| formula | space group | case | method | result |
|---|---|---|---|---|
| β-CoGa | - | -3% isotropic strain within the (001) plane | PET-MAD-S 1.6 (machine-learned potential) | strain energy 12.24 meV atom⁻¹; mean biaxial stress (tension positive) -4.562 GPa |
| SnGeSi14 | #111 | -1.5% uniaxial strain parallel to [100] | GFN1-xTB (tight binding) | strain energy 1.303 meV atom⁻¹; uniaxial stress (tension positive) -1.203 GPa |
| FeSi-type RuSi | P213 | +1.5% biaxial strain in the (110) plane, other dimensions held | PBE | strain energy 8.699 meV atom⁻¹; mean biaxial stress (tension positive) 6.750 GPa |
| ZnTe | #186 | -1% uniaxial strain parallel to [0001] | Stillinger-Weber (force field) | strain energy 0.521 meV atom⁻¹; uniaxial stress (tension positive) -0.582 GPa |